compound & space group & case & theory & remark & result \\
\hline
TiN & Fm$\bar{3}$m, cubic & open step edge running parallel to [11$\bar{2}$] on N-terminated (111) terraces, unreconstructed single-layer step, from vicinal (153) with terrace width 4.5 Å, most stable edge termination in PBEsol at midpoint chemical potentials, its lowest-coordinated atom being 3-fold coordinated N, deficient by 1 N per period relative to the bulk and terraces, for the 3-fold coordinated N atom (2.53 Å cutoff) & GGA-PBEsol & - & displacement Δz from the ideal bulk site along the outward normal of the vicinal surface -0.13 angstrom; mean signed deviation of bond lengths from their bulk values -7.9 % \\
VAl$_3$(001) surface & I4/mmm, tetragonal & D022 structure, 16.5 Å slab, relaxed in the 1×1 cell, cut between atomic planes 2.06 Å apart, with Al outermost on one side and V and Al on the other, on the side cut with Al outermost, for the outermost Al atom & r2SCAN meta-GGA & r2SCAN probably overstates the clean faces' magnetism & atomic displacement along the outward surface normal from the bulk-truncated position -0.03 angstrom; in-plane shift Δr$_∥$ from the bulk lattice site 0.00 angstrom; net Bader charge -0.03 e; nearest-neighbor Al-Al distance 2.646 angstrom; atomic magnetic moment 0.04 μB \\
NiAl & Pm$\bar{3}$m, cubic & ledge along [010] on the (100) surface terminated by the Al layer, unreconstructed, one layer high, from the vicinal (401) surface with terraces 11.4 Å wide, second lowest-energy edge termination in PBEsol at midway chemical potentials, whose least coordinated atom is Al with 6 neighbours, with 0.5 more Al atoms per period than the crystal and its terraces would have, mean over the Al atoms with 9 neighbours within 2.98 Å & GGA-PBEsol & - & displacement Δz from the ideal bulk site along the outward normal of the vicinal surface 0.02 angstrom; mean signed deviation of bond lengths from their bulk values 1.1 % \\
WSi2 & - & step along [1-10] on the (110) surface, C11b structure, unreconstructed, one layer high, from the vicinal (1 1 -1) surface with terraces 7.8 Å wide, second lowest-energy edge termination in PBEsol at midway chemical potentials, whose least coordinated atom is Si with 5 neighbours, stoichiometric, for the W atom with 8 neighbours within 3.13 Å & GGA-PBEsol & - & displacement Δz from the ideal bulk site along the outward normal of the vicinal surface -0.14 angstrom; mean signed deviation of bond lengths from their bulk values -1.9 %; centre of the occupied d band (ε$_d$ − E$_F$) -2.47 eV \\